First-principles data

Compound	Symmetry	Case	Theory	Result
monoclinic Al2B3P4As	Cm	-	r²SCAN	lattice constant a 6.019 Å; cell length b 3.476 Å; unit-cell edge length c 14.81 Å; mass density 3.084 g/cc; average nearest-neighbor distance 2.091 Å; average distance from B to its 4 nearest neighbors 2.074 Å
monoclinic Mg2Zn2STe3	Pm	-	r²SCAN	lattice constant a 7.016 Å; cell length b 4.312 Å; unit-cell edge length c 7.520 Å
TaB	Cmcm	Nb substituting for Ta, 7.14% Nb	r²SCAN	lattice constant a 3.280 Å; cell length b 8.694 Å; unit-cell edge length c 3.154 Å; mean dopant-site bond length (CN = 7) 2.431 Å; change in cell volume per atom 0.123 %
orthorhombic Ta3WRu2	Imma	-	r²SCAN	lattice constant a 4.480 Å; cell length b 6.381 Å; unit-cell edge length c 13.46 Å; mass density 16.03 g/cc; average nearest-neighbor distance 2.735 Å; minimum distance between any two atoms 2.730 Å
trigonal Sc9Al3N2	P-3m1	-	r²SCAN	lattice constant a 6.249 Å; unit-cell edge length c 7.671 Å
monoclinic AgS2	Cc	Sb_S center (site 3 of 4), substitution level 1/32	r²SCAN	lattice constant a 6.398 Å; cell length b 11.15 Å; unit-cell edge length c 7.903 Å; mean shortest interatomic distance from the doping site 2.516 Å; change in cell volume per atom 0.229 %
monoclinic ZrSi2	C2/c	Cd_Zr center, substitution level 1/10	r²SCAN	lattice constant a 3.695 Å; cell length b 15.11 Å; unit-cell edge length c 3.659 Å; mean dopant-site bond length (CN = 10) 2.891 Å; change in cell volume per atom 1.620 %
tetragonal Ca2CoNiN2	P4_2/mnm	O_N center, substitution level 1/8	r²SCAN	lattice constant a 5.020 Å; unit-cell edge length c 6.997 Å; mean dopant-site bond length (CN = 2) 1.827 Å; change in cell volume per atom -0.023 %